First-principles data

rev-vdW-DF2 predicts that InSbSeTe2 (Imm2, no. 44) has a formation energy of -0.19 eV/atom.

PBE gives anatase hafnium(IV) oxide a formation energy of -3.58 eV/atom. In the lab, HfO2 (phase not stated) shows a formation enthalpy of -1114 kJ/mol (298 K).